{"compound": "stannite Cu₂ZnSiTe₄", "system": "(100) plane strained biaxially by -2.4%", "method": "PET-OMat-S+D3(BJ) (machine-learned potential)", "strain energy per atom [meV per atom]": 6.732, "mean biaxial stress (tension positive) [GPa]": -1.696}